{"compound": "amorphous InGaZnO4 (cooled at 270 K/ps)", "system": "O atom (bonded to 2 Ga and 2 Zn at 1.90 to 2.10 Å), defect-free, quenched sample 8", "method": "HSE06 on r2SCAN geometries", "remark": "such values missed their lab check; a learned potential made the glass", "¹⁷O quadrupolar coupling constant C_Q [MHz]": -2.19}